LAK ΔSCF on r2SCAN geometries run on amorphous phase of In-Ga-Zn-O with 2:1:1 cation stoichiometry, O atom (neighbours Ga at 2.03 Å (which has 5 O), In at 2.11 Å (5 O), In at 2.14 Å (5 O), In at 2.24 Å (4 O); 2.49 Å from the defect) at an O vacancy holding one H (charge +1; as H on metal; the missing O was bonded to 3 In; nearest metals In at 1.9 Å, In at 2.1 Å, In at 2.3 Å, In at 3.1 Å and Ga at 3.3 Å) (remark: not checked against measurements; a learned potential made the glass; without the cell's charged background, about 0.2 eV higher per unit of positive charge) finished: O 1s core-level binding energy shift relative to the O average in the defect-free film = 0.32 eV
HSE06 ΔSCF on r2SCAN+rVV10 geometries run on hydroxylated anatase TiO2(001), with 4.7 terminal OH per nm², O atom (in CH3O3S; bonded to S; accepting an H bond from O) of reacted MeSO3H (split into CH3O3S (on Ti) and H (on O)), coverage 0.78 per nm² (remark: not checked against measurements; the real surface's full reconstruction is left out; other products may be lower) finished: O 1s core-electron binding energy (CEBE) shift referenced to O attached to S in an isolated CH3SO3H molecule = -0.66 eV
PBEsol ΔSCF on r2SCAN+rVV10 geometries run on bare Rh(111), O atom (bonded to C; O-C 1.18 Å; one of 4 alike) of intact adsorbed dicobalt hexacarbonyl tert-butylacetylene, coverage 1.01 per nm² (remark: not checked against measurements; partly dissociated, with a bond stretched by over 18%; at best metastable, as a reacted form is lower) finished: ΔEB(O 1s) + Φ(adsorbate-free surface), relative to gaseous Co2(CO)6(HC≡CtBu), O bonded to C = -3.26 eV
HSE06 ΔSCF on r2SCAN+rVV10 geometries run on amorphous Si2N2O surface with NH2, OH and NH densities of 1.7, 3.4 and 3.4 nm⁻², respectively, O atom (in CH3O3S, which has no bond to the surface; bonded to S; accepting an H bond from N, accepting an H bond from O; one of 3 alike) of reacted MeSO3H (split into CH3O3S (with no bond to the surface) and H (on N)), areal coverage of 0.85 per square nanometer (remark: not checked against measurements; one small patch, and a learned potential made the glass; the surface is metastable, as it has a lower form; other products may be lower) finished: O 1s core-electron binding energy (CEBE) shift referenced to O attached to S in an isolated CH3SO3H molecule = -2.29 eV
PBEsol ΔSCF on HSE06 geometries run on SiO2 on polar-face GaN, O atom (bonded to 2 Si at 1.60 to 1.62 Å with an angle of 153°; 3.3 Å from the defect's centre; 3.0 Å into the amorphous SiO2 from the interface at the Ga face (0001) of GaN) at a Ga dangling bond (backed by three N) with added F (charge 0; at the interface at the Ga face (0001) of GaN) in a stack (remark: atoms' shifts narrowly missed their lab check; one small model of the interface) finished: O 1s binding energy shift relative to the average inside the defect-free amorphous SiO2 = -0.41 eV, initial-state term of the O 1s XPS chemical shift, measured from the mean peak position within the amorphous SiO2 layer of the model without the defect = -0.26 eV, screening contribution to the O 1s binding-energy shift with respect to the average inside the a-SiO2 without the defect = -0.15 eV
PBEsol ΔSCF on r2SCAN+rVV10 geometries run on θ-TaN(0001), with a full layer of NH in the places of the next N, O atom (in ClMoO2; bonded to Mo; accepting 2 H bonds from N; one of 2 alike) of the adsorbed product of the step N-H* + MoO2Cl2 → N-MoO2Cl* + HCl, areal coverage of 1.12 per square nanometer (remark: not checked against measurements; an idealized termination; the program warned about the relaxation's electronic state; the slab is probably too thin, so it may be 0.4 eV off; the product may have lower forms) finished: O 1s binding energy shift relative to O bonded to Mo in gas-phase MoO2Cl2 (work function of the adsorbate-free surface added) = -5.56 eV
PBEsol ΔSCF on HSE06 geometries run on bilayer of a-ZrO2 on top of a-Al2O3, O atom (bonded to 3 Zr at 2.07 to 2.24 Å; 2.3 Å from the defect's centre; 4.7 Å into the amorphous ZrO2 from the other interface) at an O vacancy (charge +2; 5.5 Å into the amorphous ZrO2 from the interface) in a stack (remark: atoms' shifts narrowly missed their lab check; one small model of the interface; includes a wider rearrangement of the stack) finished: ΔEB(O 1s) relative to the same atom in the defect-free system = 0.52 eV, initial-state O 1s binding energy shift relative to the same atom in the defect-free structure = 0.53 eV, O 1s ΔBE, final-state part (with defect minus without, same atom) = -0.01 eV
HSE06 ΔSCF on r2SCAN geometries run on α-Al2O3 (R-3c), C on O's site next to Zn on Al's site, charge +1, atom: O with 1 C at 1.57 Å, 2 Al at 1.84 to 1.94 Å and 1 Zn at 2.23 Å, 1.6 Å from the defect (remark: such values missed their lab check) finished: O 1s core-level shift relative to the perfect crystal = 1.38 eV
HSE06 ΔSCF on r2SCAN geometries run on C-type yttrium oxide, Ca at the Y position complexed with Hf at the Y position (Ca_Y–Hf_Y), charge 0, on the Y site with 6 O at 2.25 to 2.33 Å and the Y site with 6 O at 2.28 Å, atom: O with 1 Hf at 2.05 Å, 2 Y at 2.28 to 2.37 Å and 1 Ca at 2.46 Å, 2.1 Å from the defect (remark: such values missed their lab check) finished: O 1s core-level shift relative to the perfect crystal = 0.17 eV
HSE06 ΔSCF run on bilayer of a-Al2O3 on top of a-SiO2, O atom (bonded to 3 Al at 1.78 to 1.94 Å; 3.5 Å from the defect's centre; 3.7 Å into the amorphous Al2O3 from the other interface) at an O vacancy (charge 0; 4.4 Å into the amorphous Al2O3 from the interface) in a stack (remark: atoms' shifts narrowly missed their lab check; one small model of the interface; includes a wider rearrangement of the stack; atoms move off their sites) finished: O 1s binding energy shift relative to the average inside the defect-free amorphous Al2O3 = 0.23 eV
r2SCAN ΔSCF run on In-Ga-O in the amorphous phase (In:Ga at. ratio 2:1), O atom (of a hydroxyl; neighbours Ga at 2.09 Å (which has 6 O), In at 2.14 Å (4 O), In at 2.26 Å (6 O); H at 0.990 Å; 0.99 Å from the defect) at two interstitial H from a split H2 (charge 0; as one H on metal and a hydroxyl; the metals nearest to either H are In at 1.8 Å, Ga at 2.6 Å, In at 2.7 Å, In at 2.7 Å and In at 2.8 Å) (remark: a learned potential made the glass) finished: O 1s core-level binding energy shift relative to the O average in the defect-free film = 1.77 eV
LAK ΔSCF on r2SCAN geometries run on amorphous phase of In-Ga-Zn-O with 1:4:1 cation stoichiometry, O atom (neighbours Ga at 1.83 Å (which has 4 O), Ga at 1.92 Å (5 O), In at 2.12 Å (6 O); 3.65 Å from the defect) at an O vacancy (charge 0; the missing O was bonded to 1 In and 2 Ga; nearest metals In at 1.2 Å, Ga at 1.6 Å, Ga at 3.2 Å, Ga at 3.3 Å and Ga at 3.4 Å) (remark: not checked against measurements; a learned potential made the glass; includes a lasting rearrangement of the glass) finished: O 1s core-level binding energy shift relative to the O average in the defect-free film = 0.15 eV
HSE06 ΔSCF on r2SCAN+rVV10 geometries run on fluorinated wurtzite ZnO(10-10), with 11.9 F per nm², O atom (bonded to Ru; one of 3 alike) of intact adsorbed RuO4, coverage 0.75 per nm² (remark: not checked against measurements; the surface is metastable, as it has a lower form; less sure, as electrons probably drifted into a level that the hole pulls down) finished: O 1s binding energy minus that of O bonded to Ru in gaseous RuO4 = -0.80 eV
HSE06 ΔSCF run on SiO2/Si0.75Ge0.25(110) stack with the Si0.75Ge0.25 coherently strained to silicon, O atom (bonded to 2 Si at 1.63 to 1.64 Å with an angle of 125°; 2.5 Å from the defect's centre; 1.1 Å into the amorphous SiO2 from the interface) at interstitial H (charge +1; 1.4 Å into the Si0.75Ge0.25 from the interface) in a stack (remark: atoms' shifts narrowly missed their lab check; one small model of the interface) finished: ΔEB(O 1s) relative to the same atom in the defect-free system = 0.73 eV
LAK ΔSCF on r2SCAN geometries run on amorphous phase of In-Ga-Zn-O with 1:3:2 cation stoichiometry, O atom (neighbours Zn at 1.84 Å (which has 4 O), Ga at 1.96 Å (4 O), In at 2.11 Å (5 O), Zn at 2.16 Å (5 O); 2.35 Å from the defect) at interstitial H (charge -1; as H on metal; nearest metals Ga at 1.8 Å, In at 2.1 Å, Ga at 2.5 Å, Zn at 2.6 Å and Ga at 2.6 Å) (remark: not checked against measurements; a learned potential made the glass; usually not the lowest form at this charge; without the cell's charged background, about 0.2 eV higher per unit of positive charge) finished: O 1s core-level binding energy shift relative to the O average in the defect-free film = -0.75 eV
HSE06 ΔSCF run on SiO2/4H-SiC (polar faces), O atom (bonded to 2 Si at 1.64 Å with an angle of 123°; 2.6 Å from the defect's centre; 1.7 Å into the amorphous SiO2 from the interface at the C face (000-1) of 4H-SiC) at an O vacancy (charge 0; 4.3 Å into the amorphous SiO2 from the interface at the C face (000-1) of 4H-SiC) in a stack (remark: atoms' shifts narrowly missed their lab check; one small model of the interface) finished: O 1s binding energy shift relative to the average inside the defect-free amorphous SiO2 = -0.30 eV
LAK ΔSCF on r2SCAN geometries run on amorphous phase of In-Ga-Zn-O with 5:1:6 cation stoichiometry, O atom (of a hydroxyl; neighbours Zn at 1.94 Å (which has 4 O), Zn at 1.95 Å (3 O); H at 0.976 Å; 0.98 Å from the defect) at interstitial H (charge -1; as a hydroxyl; nearest metals Zn at 2.5 Å, Zn at 2.6 Å, Ga at 2.6 Å, Zn at 2.7 Å and Zn at 3.0 Å) (remark: a learned potential made the glass; it may ionize in a larger cell; metals trap two of the electrons, and in HSE06 such forms are almost never as stable as charge +1; includes a lasting rearrangement of the glass; without the cell's charged background, about 0.2 eV higher per unit of positive charge) finished: O 1s core-level binding energy shift relative to the O average in the defect-free film = 0.61 eV
r2SCAN ΔSCF run on In-Zn-O in the amorphous phase (In:Zn at. ratio 1:2), O atom (neighbours In at 2.05 Å (which has 4 O), In at 2.15 Å (5 O), In at 2.27 Å (5 O); 2.35 Å from the defect) at an O vacancy (charge +2; the missing O was bonded to 2 In and 2 Zn; nearest metals Zn at 2.2 Å, In at 2.5 Å, Zn at 2.6 Å, In at 2.6 Å and Zn at 3.3 Å) (remark: not checked against measurements; a learned potential made the glass; without the cell's charged background, about 0.2 eV higher per unit of positive charge) finished: O 1s core-level binding energy shift relative to the O average in the defect-free film = 0.00 eV
r2SCAN ΔSCF run on amorphous InGaZnO4 of low density (5.24 g/cm³), O atom (neighbours Ga at 1.86 Å (which has 3 O), Zn at 1.99 Å (4 O), In at 2.09 Å (5 O); 2.78 Å from the defect) at an O vacancy (charge 0; the missing O was bonded to 2 Ga and 1 Zn; nearest metals Ga at 1.3 Å, Ga at 1.5 Å, Zn at 3.1 Å, Ga at 3.9 Å and In at 3.9 Å) (remark: not checked against measurements; a learned potential made the glass) finished: O 1s core-level binding energy shift relative to the O average in the defect-free film = -0.47 eV
HSE06 ΔSCF on r2SCAN+rVV10 geometries run on bare, unpassivated (-111) surface of the monoclinic polymorph of ZrO2, O atom (bonded to C and Al, and to Zr of the surface) of intact adsorbed AlMe2(OiPr), areal coverage of 0.75 per square nanometer (remark: not checked against measurements) finished: O 1s XPS chemical shift vs. the O atom bonded to C and Al in gas-phase dimethylaluminium isopropoxide (DMAI) = 0.11 eV
r2SCAN ΔSCF run on amorphous phase of In-Ga-Zn-O with 2:3:1 cation stoichiometry, O atom (neighbours Ga at 1.83 Å (which has 4 O), Ga at 1.88 Å (4 O), In at 2.12 Å (5 O)), defect-free, melt-quenched sample 7 (remark: not checked against measurements; a learned potential made the glass) finished: O 1s core-level binding energy shift relative to the O average in the defect-free film = 0.31 eV
HSE06 ΔSCF on r2SCAN+rVV10 geometries run on (-111)-oriented monoclinic HfO2 after surface hydroxylation (2.3 × 10¹⁴ terminal and 2.3 × 10¹⁴ bridging OH groups/cm²), O atom (in C6H14O3V; bonded to V) of the adsorbed product of the step O-H* + VO(OiPr)3 → O-VO(OiPr)2* + iPrOH, areal coverage of 0.76 per square nanometer (remark: not checked against measurements; the product may have lower forms) finished: core-level O 1s binding-energy shift (relative to O bonded to V in gaseous VO(OiPr)3) = -0.79 eV
PBEsol ΔSCF on r2SCAN+rVV10 geometries run on bare (10-10) face of GaN, O atom (bonded to H and C; donating an H bond to N) of intact adsorbed hexafluoroacetylacetone (enol), areal coverage of 1.01 per square nanometer (remark: not checked against measurements; at best metastable, as a reacted form is lower) finished: ΔEB(O 1s) relative to O bonded to H and C in the free Hhfac molecule = -3.82 eV
HSE06 ΔSCF on r2SCAN geometries run on amorphous In-Ga oxide (In:Ga = 1:1), O atom (neighbours Ga at 1.87 Å (which has 5 O), Ga at 2.11 Å (3 O), In at 2.23 Å (6 O), In at 2.30 Å (5 O); 2.84 Å from the defect) at an O vacancy holding one H (charge -1; as H on metal; the missing O was bonded to 3 In and 1 Ga; nearest metals Ga at 1.9 Å, In at 2.4 Å, In at 2.6 Å, In at 2.7 Å and In at 3.1 Å) (remark: not checked against measurements; a learned potential made the glass; it may ionize in a larger cell; metals trap two of the electrons, and in HSE06 such forms are almost never as stable as charge +1; includes a lasting rearrangement of the glass; without the cell's charged background, about 0.2 eV higher per unit of positive charge) finished: O 1s core-level binding energy shift relative to the O average in the defect-free film = 0.30 eV